Simulation summary

formula & space group & theory & volume [Å³ per atom] \\
\hline
NbTaHfN$_3$ & P3m1 & PET-OMat-S (machine-learned potential) & 11.2 \\
Si$_3$GeC$_4$ & Amm2 & PBEsol & 11.2 \\